Calculated properties

1. gaseous H3PO4, name: phosphoric acid: ωB97M-V//ωB97X-D3(BJ) (remark: not checked against measurements; the ion is at best metastable) adiabatic EA -0.15 eV, anion vertical detachment energy 0.38 eV
2. GaN:Y (4.17 cat%), layered hexagonal structure with the layers fixed flat, stress-free, Ga46Y2N48 SQS supercell, one configuration: r²SCAN (remark: not checked against measurements) lattice constant a 3.332 Å, lattice parameter c 4.751 Å
3. Ti2CN [I41/amd], interstitial H diffusion, slowest axis, which lies in the (001) plane, without tunneling correction: PBEsol + harmonic transition-state theory on rescaled r2SCAN geometries and vibrations (remark: not checked against measurements; most of the impurity would be trapped at vacancies, so a measured diffusivity would be lower) log10 diffusivity (m²/s, T = 100 °C) -12.2, log10 diffusivity (m²/s, T = 400 °C) -9.9, log10 diffusivity (m²/s, T = 800 °C) -8.8, diffusion activation energy Q (from the slope of the Arrhenius plot at 400 °C) 0.38 eV, log₁₀[D₀/(m² s⁻¹)] at 400 °C -7.0
4. WSi2(s) formation via W(CH3)6(g) + 2 SiH3N(CH3)2(g) → WSi2(s) + 2 CH3NCH2(g) + 4 H2(g) + 6 CH3(g): rev-vdW-DF2 (remark: this method missed its lab check, putting depositions too far uphill) ZPE-uncorrected reaction energy (electronic energies only) 9.14 eV, reaction free energy ΔG(T = 200 °C, p_i = 1 bar for each gas) 2.13 eV, reaction free energy ΔG(T = 300 °C, p_i = 1 bar for each gas) 0.89 eV, reaction free energy ΔG(T = 400 °C, p_i = 1 bar for each gas) -0.35 eV
5. substitutional Sn on an In site near the amorphous HfO2/amorphous In2O3 interface, at a depth of 6.6 Å in amorphous In2O3 from interface 1: r²SCAN (remark: one site in one model; shallow levels aren't counted) stable charge q between the valence and conduction band edges of a-In2O3 1 e
6. Br2-induced oxidation in water of the Ga–P linkage in a GaCl2(H2O)–PH2 cluster representing GaP, 1 M etchant, +3 explicit H2O, multi-step oxidation: ωB97M-V/SMD//B3LYP-D4 (remark: this method missed its lab check; in ωB97M-V/SMD it lies below a neighboring minimum, so is no barrier from that side; includes the metal's uptake of water; the metal may hold too few waters) G(TS2) − G(separated reactants) for the Ga–P bond-breaking step at 25 °C -147.8 kJ mol⁻¹
7. ZnO (space group P63mc) with 1.39% Hf occupancy of the Zn sites (5.9×10²⁰ Hf atoms per cm³), neutral dopants in a periodic supercell, undoped r2SCAN lattice parameters, without SOC: TASK on r2SCAN geometries (remark: the same calculation in HSE06 missed its lab check) E_F − E_VBM 3.139 eV, shift of the absorption edge to higher energy 1.214 eV, electron effective mass from the plasma frequency 0.462 m₀, bare plasma frequency ω_p 1.87 eV
8. bare Si(100), with buckled dimers (p(2×2)), band of the antisymmetric C-H stretch of CH2 bonded to C and N (the higher in wavenumber of 2 such; one mode per cell) at the reacting site after the step Hf(NEtMe)4 → Hf(NEtMe)3* + NEtMe*, 1.2 nm² cell: rev-vdW-DF2 (remark: the product may have lower forms) harmonic frequency 2929 cm-1
9. amorphous oxide of In and Ga in the atomic ratio 1:1, O atom (bonded to 1 In and 2 Ga at 1.82 to 2.21 Å), sample 2, generated by quenching, no defect introduced: LAK on r2SCAN geometries (remark: such values missed their lab check; a learned potential made the glass) ¹⁷O quadrupole coupling constant (C_Q) 4.11 MHz
10. Pca2₁ ZrO2 with 6.25% Pb on cation sites, compensated by vacancies on 3.12% of O sites, stress-free, one Zr30Pb2O62 SQS, homogeneous ferroelectric reversal, oxygen shifting across the cation planes via the Pbcm phase: DFT-LDA (remark: not checked against measurements) energy barrier to polarisation reversal, ΔE_b 115.0 meV per formula unit, E_reversed − E_initial (dopants fixed in place) 0.1 meV per formula unit, half of the polarisation reversal 2P_s along the c-axis 62.7 μC/cm²
11. amorphous HfO2 on an amorphous InGa3Zn2O8 substrate, Ga atom (bonded to 5 O at 1.82 to 2.03 Å; 4.1 Å from the defect's centre; 2.2 Å into the amorphous InGa3Zn2O8 from the interface) at C on O's site with added H (charge +4; spin moment 1 μB; 1.0 Å into the amorphous InGa3Zn2O8 from the interface) in a stack: PBEsol ΔSCF on HSE06 geometries (remark: atoms' shifts narrowly missed their lab check; one small model of the interface; includes a wider rearrangement of the stack; atoms move off their sites; a lower structure may be missing) Ga 2p binding energy shift due to initial-state effects, relative to the line averaged over the interior of the amorphous InGa3Zn2O8 before the defect is introduced 0.05 eV, Ga 2p final-state shift, referenced to the mean peak position in the interior of the pristine amorphous InGa3Zn2O8 -0.11 eV
12. one Rh atom on free-standing monolayer 1H-MoS2 with a 21.8° tilt boundary of pentagons and heptagons, with S-S bonds: HSE06+rVV10 on r2SCAN+rVV10 geometries (remark: not checked against measurements; a trap on the path costs more to leave; assumes that the spin changes freely; leaving the opening costs more) barrier to cross the sheet from its landing position 0.68 eV
13. AlN(10-10), with one NH2 on each top Al and one H on each top N, band of the Al-N stretch of NH bonded to Al and Hf (mixed with the Hf-N stretch of NH bonded to Al and Hf; wag of NH2 bonded to Al and Hf; one mode per cell) at the reacting site after the step N-H* + HfCl4 → N-HfCl3* + HCl, 0.9 nm² cell: HSE06-D3(BJ) (remark: not checked against measurements; the product may have lower forms) per-cell infrared absorption intensity for light polarized normal to the surface 43 km/mol
14. bond scission of adsorbed CH3CC(O)CCHCHC that gives CH2CC(O)CCHCHC* and H* on iridium (111): harmonic transition-state theory on RPBE//rev-vdW-DF2 log10 k_fwd (s⁻¹) at 200 °C 10.8, log10 k_fwd (s⁻¹) at 300 °C 11.3, log10 k_fwd (s⁻¹) at 400 °C 11.6, log10(k_rev/s⁻¹) at 300 °C, per site at unit coverages 7.7
15. amorphous InGaZnO4 with 6.9 OH per nm², reaction O-SiH2I* + H2O → O-SiH2(OH)* + HI (co-reactant's ligand exchange; following O-H* + SiH2I2 → O-SiH2I* + HI; the grafted Si is bonded to one O of the surface), 1.16 nm² cell: transition-state theory on rev-vdW-DF2//r2SCAN+rVV10 (remark: r2SCAN+rVV10 missed its lab check on barriers; a higher saddle may lie on the way; a lower path may exist; one patch of a glass that a learned potential made; the products lie above the transition state) log10[k(400 °C)/s⁻¹], starting from an intermediate 7.0
16. third transition state in the aqueous cleavage of the Si-N bond of Si(OPO(OH)2)(OH)2-NHSiH3 (a cluster model of nitride in phosphoric acid) by F⁻, 3 further explicit waters, etchant at 1 mol/L, associative path; at this point: Si-N breaks: B3LYP-D4/C-PCM Si–N(leaving group) distance 2.701 Å, absolute value of the imaginary frequency 46 cm-1